## gaseous Nb(O)Et3
PBE0-D3(BJ) results
dipole moment: 3.13 D
energy of the highest occupied molecular orbital: -7.36 eV
calculated H-L gap: 5.95 eV
ZPE correction to the electronic energy: 508.3 kJ/mol
standard molar entropy at 298 K: 493 J/(mol K)
calculated harmonic wavenumber of the strongest IR absorption band: 1023 1/cm